Calculated properties

crystal & case & functional & remark & result \\
\hline
otherwise clean Si₀.₅Ge₀.₅(001)-(2×1) strained to the Si lattice constant (−2.0%) & reaction H* + H* → H2(g) (recombinative desorption) at neighbouring atoms of two dimers in one row (Ge-H and Ge-H), periodic surface cell, 2.36 nm² & RPBE//r²SCAN+rVV10 & r2SCAN+rVV10 missed its lab check on barriers; a state with two lone dangling bonds may have a lower, spin-polarized form; one random arrangement of the alloy & activation barrier 1.21 eV; reverse barrier (from the adsorbed products) 0.71 eV \\
aqueous conversion of [Cu(C7H6N2)(OH)(H2O)4]⁺ (octahedral, doublet, ligand bound by 1 ring N, protonated at ring N) to [Cu(C7H6N2)(OH)(H2O)2]⁺ (square planar, doublet, ligand bound by 1 ring N, protonated at ring N) & balanced by liquid water; ligand, in any protonation state: benzimidazole & r²SCAN-D4/SMD//B3LYP-D4 with no outer waters & not checked against measurements & standard Gibbs energy change at 25 °C -2.7 kJ/mol \\
amorphous WO3 with 4.1 OH per nm² (a model of tungsten's native oxide), carrying the product of O-H* + MoO2Cl2 → O-MoO2Cl* + HCl & reaction MoO2Cl* + H2 → (MoO2Cl·H2)* (with its H-H bond parted), simulation cell cross-section 1.46 nm² & HSE06-D3(BJ)//r²SCAN+rVV10 & not checked against measurements; one patch of a glass that a learned potential made; the path was followed in a higher electronic state; the precursor's own reaction is doubtful & reaction energy (from the separated reactants to the adsorbed products) -0.53 eV \\
Cl/Cu(100) at a coverage of 1.0 atoms/nm² & recoil ejection of Cl from the surface, momentum imparted along the outward normal to the topmost atom, Cl, held to the surface by 4 Cl-Cu bonds, 1.01 nm² surface cell at 0 K & PBEsol on r²SCAN geometries & the same calculation in r2SCAN missed its lab check on differences between elements' cohesive energies & frozen-atom removal energy (to take neutral Cl far away with every atom frozen) 3.84 eV \\
clean GaN(101̄0) & ordered monolayer of the thiol C12H26S (R-SH → RS* + H*, R = dodecyl, H* on a surface anion) & optB88-vdW on rev-vdW-DF2 geometries & not checked against measurements; a small difference, which magnifies errors & reaction energy per added molecule (on going from 2.43 to 3.04 per nm², negative if favourable) -4.4 eV; reaction energy per added molecule (on going from 3.04 to 4.06 per nm², negative if favourable) -4.3 eV \\
adsorbate-free anatase TiO₂(101) & ordered monolayer of the carboxylic acid C11H5F17O2 (R-COOH → RCOO* + H*, R = 1H,1H,2H,2H-perfluorodecyl, H* on a surface anion), surface density 3.45 molecules per nm², 2 in each cell & r²SCAN+rVV10 on rev-vdW-DF2 geometries & this kind of calculation missed its lab check; such changes were mostly too negative & change in work function on coating (the step in the vacuum level, with no band bending) 0.57 eV \\
Ru_4/h-BN monolayer & most favorable adsorption geometry found, cluster unreacted with the surface & HSE06+D3(BJ)//r²SCAN+rVV10 & the same calculation in r2SCAN+rVV10 missed its lab check; the program warned about an electronic state & binding energy per atom against isolated adatoms (positive if bound) 1.65 eV; binding energy per atom against free atoms (positive if bound) 2.42 eV; energy to split into adsorbed clusters of 2 and 2 atoms 3.70 eV \\
amorphous phase of In-Ga-Zn-O with 1:3:2 cation stoichiometry & H atom (of a hydroxyl; nearest O at 0.971 and 2.54 Å; its O has Ga at 1.99 Å (which has 5 O), Ga at 2.02 Å (4 O), In at 2.43 Å (5 O)) at an O vacancy holding two H (charge +2; as one H on metal and a hydroxyl; the missing O was bonded to 2 In, 1 Ga and 1 Zn; nearest metals Ga at 1.7 Å, In at 2.2 Å, Zn at 2.6 Å, In at 2.7 Å and Ga at 3.7 Å) & LAK on r²SCAN geometries & such values missed their lab check, which had only other elements; a learned potential made the glass & quadrupole coupling C_Q of ²H 0.285 MHz; field-gradient asymmetry η 0.03 \\
a-GaZnO (Ga:Zn = 1:2) & Zn atom (neighbours O at 1.91, 1.97, 2.06, 2.10 and 2.47 Å; nearest metal Zn at 2.91 Å; 3.53 Å from the defect) at interstitial H (charge 0; as H on metal; nearest metals Zn at 1.9 Å, Zn at 1.9 Å, Zn at 2.8 Å, Ga at 2.9 Å and Ga at 3.4 Å) & LAK on r²SCAN geometries & a learned potential made the glass; the structure isn't a minimum in HSE06; the isotropic part lacks core polarization; this form is never the stable one in HSE06 & isotropic ⁶⁷Zn hyperfine coupling -4.7 MHz; principal ⁶⁷Zn hyperfine value (smallest in size) -3.3 MHz; principal ⁶⁷Zn hyperfine value (middle in size) -5.1 MHz; principal ⁶⁷Zn hyperfine value (largest in size) -5.6 MHz \\
O-site vacancy at the (010)-plane 180° domain wall in Pca2₁ orthorhombic HfO₂ & locally Pbca wall with tetragonal-mode reversal but no polar-layer shift, moving with O going through the metal plane, one q = +2 defect per 106 Å² of wall, located at (0.25, 0.75, 0.25) in the non-polar parent cell, 3-fold O site & LDA on r²SCAN+rVV10 geometries & not checked against measurements; uncorrected for its images' field, which can attract the wall & barrier for the wall to step through the defect (easier direction) 1.453 eV; barrier for the wall to step through the defect (harder direction) 1.549 eV; highest overall climb for the wall to pass the defect (easier direction) 1.871 eV; highest overall climb for the wall to pass the defect (harder direction) 1.871 eV \\
an isolated pair of neutral B and Hg atoms & lowest electronic state found, spin-unrestricted & scalar-relativistic r²SCAN & - & expectation value of S² (1.8 Å apart) 0.76; expectation value of S² (2 Å apart) 0.76; expectation value of S² (2.2 Å apart) 0.76 \\
SiCl₃* → SiCl₂* + Cl* on the Si-terminated Mo₃Si(110) surface & - & rev-vdW-DF2 & not checked against measurements & reaction energy (each species adsorbed separately) 0.09 eV \\
Zn and Mo co-doped wurtzite AlN (25% and 8.33% of cation sites, respectively) & zero pressure, one Al₃₂Zn₁₂Mo₄N₄₈ SQS & DFT (PBEsol) & not checked against measurements & lattice constant a 3.173 Å; lattice constant c 5.080 Å \\
SiO₂/Si₀.₇₅Ge₀.₂₅(001) stack with the Si₀.₇₅Ge₀.₂₅ coherently strained to silicon & O atom (bonded to 2 Si at 1.63 to 1.65 Å with an angle of 132°; 3.3 Å from the defect's centre; 1.8 Å into the amorphous SiO2 from the interface) at an O vacancy (charge 0; 0.3 Å into the Si0.75Ge0.25 from the interface) in a stack & HSE06 ΔSCF & atoms' shifts narrowly missed their lab check; one small model of the interface; the alloy is an ordered stand-in & core-level O 1s binding-energy shift (relative to the mean line inside the amorphous SiO2 without the defect) -0.75 eV \\
aqueous half-reaction [Ce(OH)3(H2O)4]⁺ + e⁻ ⇌ [Ce(OH)3(H2O)3] + H2O & - & ωB97M-V/SMD//B3LYP-D4 with no outer waters and a literature proton hydration energy & this method missed its lab check; the method's mean absolute error on like measurements is 0.49 V & standard reduction potential vs SHE 0.63 V \\
the reaction Ir(PF3)2* → Ir(PF3)* + PF3* on Si-terminated IrSi(011) (axes b < a < c) & - & rev-vdW-DF2 & this method missed its lab check & activation barrier from the adsorbed reactant 1.24 eV \\
gas-phase dissociative electron attachment e⁻ + SeH(NHMe) → Se(NHMe) + H⁻ & - & CCSD(T)//ωB97X-D3(BJ) & not checked against measurements & thermochemical threshold energy at 0 K 2.08 eV \\
gas-phase dissociative ionization e⁻ + InH3(py) → InH2(py) + H⁺ + 2 e⁻ & py: pyridine & PBE0-D3(BJ)//ωB97X-D3(BJ) & not checked against measurements & thermochemical threshold energy at 0 K 16.65 eV \\
Zn and Si co-doped wurtzite GaN (16.7% and 16.7% of cation sites, respectively) & zero pressure, one Ga₃₂Zn₈Si₈N₄₈ SQS & HSE06 hybrid DFT & this method missed its lab check & calculated band gap (counting any defect levels) 2.7 eV \\
the aqueous oxidation of the Ge-H bond of GeH(GeH3)2-H (a cluster model of germanium) by HO2⁻ & no further explicit waters, etchant at 1 mol/L, one-step oxidation & ωB97M-V/SMD//B3LYP-D4 & this method missed its lab check; the change with temperature is unreliable; B3LYP-D4 and ωB97M-V disagree, so the saddle may be misplaced; probably too high, as this functional overestimates saddles with a long O-O bond; with so few waters the separated reactants lie too high, so the etchant seems too reactive; ωB97M-V's barriers for Ge and SiGe are far above those from measured etch rates & Gibbs energy barrier at 80 °C (largest rise from the reactants or any minimum reached first) 119.6 kJ/mol; log10 of the Eyring rate per bond in s⁻¹ (80 °C, 1 mol/L of etchant) -4.8 \\
gaseous NiI(NH2) & name: amidoiodonickel & ωB97M-V//ωB97X-D3(BJ) & not checked against measurements & vertical ionization energy 8.98 eV; adiabatic electron affinity 2.22 eV \\
silicon-I & complex of zinc at a substitutional site and bismuth at a substitutional site (Zn_Si–Bi_Si), total magnetic moment 1 μB for q = 0 and 0 μB for q = -1 & HISS & such values missed their lab check & vertical emission energy if radiative (electron capture at charge 0) 0.80 eV; vertical photoionization energy (electron release from charge -1) 1.13 eV; vertical emission energy if radiative (hole capture at charge -1) 0.29 eV; vertical photoionization energy (hole release from charge 0) 0.62 eV \\
thermal ALD of CuAl2 on Al-terminated θ-CuAl2(001) from [Cu(iPr-amd)]2, then AlCl3, then H2 & doses: 10 Pa for 2 s then 100 Pa for 10 s then 100 Pa for 10 s, with 5 s purges, iPr-amd: N,N'-diisopropylacetamidinate & a mean-field microkinetic model on r²SCAN+rVV10//rev-vdW-DF2 (worse than guessing on published processes) & this model missed its lab check; the precursor already loosens a ligand as it lands; the model has no sink for the precursor's carbon, so any that stays limits growth; saturation is unsure, as dense layers rebuild the surface; no growth of CuAl2, with solid AlN favoured; that may be false, as this functional puts deposition too far uphill; not yet steady & net Al growth per cycle (100 °C) 0.00 atoms/nm²; net Cu growth per cycle (100 °C) 0.00 atoms/nm² \\
an extra Ru atom in amorphous La2O3 & charge +1, Fermi level at mid-gap, mean over cells' lowest sites & r²SCAN+rVV10 on r²SCAN geometries & not checked against measurements; a learned potential made the glass; the glass settled further in some cells & solution energy (against bulk Ru) 1.39 eV; solution energy (against a free Ru atom) -5.28 eV \\